Simulation summary

crystal; symmetry; system; functional; remark; result
(010) In2Al2N3As surface; Cm, #8; 7.0 Å film; PBEsol; -; "mean distance to the nearest neighbour 1.987 Å; distance between the film's outermost nuclei 6.923 Å; shortest distance between two atoms 1.789 Å"
SiSeS; -; ultrathin sheet; PBE; -; "mean distance to the nearest neighbour 2.199 Å; height between the outermost atoms 3.240 Å; lattice constant a 6.119 Å; lattice constant b 8.297 Å; mean distance from S to its 2 nearest neighbours 2.158 Å; mean distance from Se to its 2 nearest neighbours 2.298 Å"
(100) NaAlGe surface; P4/nmm, #129; 6.2 Å film; PBEsol; -; "mean distance to the nearest neighbour 2.734 Å; distance between the film's outermost nuclei 4.513 Å; shortest distance between two atoms 2.484 Å"
(0001) hcp Pd surface; -; 4.6 Å film; PBE; -; "mean distance to the nearest neighbour 2.768 Å; distance between the film's outermost nuclei 2.302 Å; shortest distance between two atoms 2.768 Å"
TaNbW2O8; Cmmm; (010) surface, 7.0 Å film; LDA; -; "mean distance to the nearest neighbour 1.929 Å; distance between the film's outermost nuclei 7.037 Å; shortest distance between two atoms 1.836 Å"
SnGe2SeTe2; P3m1; (010) surface, 6.3 Å film; PBE; -; "mean distance to the nearest neighbour 2.681 Å; distance between the film's outermost nuclei 4.276 Å; shortest distance between two atoms 2.357 Å"
(100) FePdSi2 surface; P2_1, #4; 13.9 Å film; PBE; doubtful; "mean distance to the nearest neighbour 2.372 Å; distance between the film's outermost nuclei 12.44 Å; shortest distance between two atoms 2.312 Å"
graphite (C); P6_3/mmc, #194; ultrathin sheet, 2 layers; rev-vdW-DF2; -; "mean distance to the nearest neighbour 1.425 Å; height between the outermost atoms 3.350 Å; mean spacing of the layers 3.349 Å"
(010) LiLa2RuO6 surface; P2_1/c, #14; 5.8 Å film; PBE; not the ground state; "mean distance to the nearest neighbour 1.994 Å; distance between the film's outermost nuclei 4.949 Å; shortest distance between two atoms 1.862 Å"
(100) LiCoPO4 surface; I-4, #82; 4.8 Å film; PBEsol; -; "mean distance to the nearest neighbour 1.644 Å; distance between the film's outermost nuclei 3.758 Å; shortest distance between two atoms 1.537 Å"
NaMgAs; P4/nmm; (001) surface, 14.4 Å film; PBE; -; "mean distance to the nearest neighbour 2.849 Å; distance between the film's outermost nuclei 12.18 Å; shortest distance between two atoms 2.705 Å"
(11-20) TlIn surface; R-3m, #166; 8.7 Å film; PBE; -; "mean distance to the nearest neighbour 3.290 Å; distance between the film's outermost nuclei 6.911 Å; shortest distance between two atoms 3.154 Å"
(0001) BaPb3 surface; R-3m, #166; 22.9 Å film; PBEsol; -; "mean distance to the nearest neighbour 3.358 Å; distance between the film's outermost nuclei 19.89 Å; shortest distance between two atoms 3.192 Å"
Ta2B; Pbcn; (001) surface, 11.3 Å film; PBEsol; -; "mean distance to the nearest neighbour 2.193 Å; distance between the film's outermost nuclei 9.262 Å; shortest distance between two atoms 2.152 Å"
(11-20) trigonal LiNbO3 surface; -; 10.3 Å film; PBEsol; -; "mean distance to the nearest neighbour 1.877 Å; distance between the film's outermost nuclei 9.619 Å; shortest distance between two atoms 1.767 Å"
(10-10) Al2InGaO6 surface; P-3m1, #164; 8.2 Å film; LDA; -; "mean distance to the nearest neighbour 1.869 Å; distance between the film's outermost nuclei 7.662 Å; shortest distance between two atoms 1.718 Å"
(10-10) 2H-Ag surface; -; 12.3 Å film; PBEsol; -; "mean distance to the nearest neighbour 2.825 Å; distance between the film's outermost nuclei 10.56 Å; shortest distance between two atoms 2.794 Å"
BN; P-6m2, #187; ultrathin sheet, 5 layers; rev-vdW-DF2; -; "mean distance to the nearest neighbour 1.450 Å; height between the outermost atoms 13.12 Å; mean spacing of the layers 3.279 Å"
(111) RuAg2 surface; Fm-3m, #225; 10.8 Å film; PBE; -; "mean distance to the nearest neighbour 2.669 Å; distance between the film's outermost nuclei 8.617 Å; shortest distance between two atoms 2.637 Å"
PbSn3O8; Cmmm; (010) surface, 3.5 Å film; PBE; -; "mean distance to the nearest neighbour 2.054 Å; distance between the film's outermost nuclei 2.613 Å; shortest distance between two atoms 1.992 Å"
BiCl3; -; sheet; r2SCAN; -; "mean distance to the nearest neighbour 2.734 Å; height between the outermost atoms 3.100 Å; lattice constant a 7.025 Å; mean distance from Cl to its 2 nearest neighbours 2.734 Å"
(100) ordered AlP0.4As0.6 surface; I-4m2, #119; 7.9 Å film; PBEsol; -; "mean distance to the nearest neighbour 2.383 Å; distance between the film's outermost nuclei 6.736 Å; shortest distance between two atoms 2.336 Å"
(010) HfZr2N3 surface; Immm, #71; 9.1 Å film; r2SCAN; -; "mean distance to the nearest neighbour 2.205 Å; distance between the film's outermost nuclei 6.947 Å; shortest distance between two atoms 2.121 Å"
(100) TiTaGe2Si2 surface; C2, #5; 8.5 Å film; r2SCAN; -; "mean distance to the nearest neighbour 2.589 Å; distance between the film's outermost nuclei 6.934 Å; shortest distance between two atoms 2.550 Å"
PbGeCTe; R3m, #160; ultrathin sheet, 2 layers; rev-vdW-DF2; -; "mean distance to the nearest neighbour 2.289 Å; height between the outermost atoms 14.82 Å; mean spacing of the layers 9.106 Å"
CdBiS2Cl; Pnma; (001) surface, 12.5 Å film; PBEsol; -; "mean distance to the nearest neighbour 2.555 Å; distance between the film's outermost nuclei 10.98 Å; shortest distance between two atoms 2.450 Å"
(010) Zr3CN2 surface; Immm, #71; 9.2 Å film; PBEsol; -; "mean distance to the nearest neighbour 2.201 Å; distance between the film's outermost nuclei 6.955 Å; shortest distance between two atoms 2.106 Å"
(0001) A-type Lu2O3 surface; -; 11.4 Å film; PBEsol; -; "mean distance to the nearest neighbour 2.219 Å; distance between the film's outermost nuclei 9.887 Å; shortest distance between two atoms 2.142 Å"
α-Ti; P63/mmc; (11-20) surface, 5.8 Å film; PBEsol; -; "mean distance to the nearest neighbour 2.703 Å; distance between the film's outermost nuclei 4.113 Å; shortest distance between two atoms 2.703 Å"
(100) Sr2TiSnO6 surface; P4/mbm, #127; 8.5 Å film; r2SCAN; -; "mean distance to the nearest neighbour 2.039 Å; distance between the film's outermost nuclei 7.857 Å; shortest distance between two atoms 1.761 Å"
Cs; Fm-3m; (110) surface, 10.7 Å film; PBEsol; -; "mean distance to the nearest neighbour 5.277 Å; distance between the film's outermost nuclei 7.916 Å; shortest distance between two atoms 5.277 Å"
(010) ordered NiGe0.5Si0.5 surface; Pmn2_1, #31; 5.3 Å film; PBE; -; "mean distance to the nearest neighbour 2.352 Å; distance between the film's outermost nuclei 4.550 Å; shortest distance between two atoms 2.293 Å"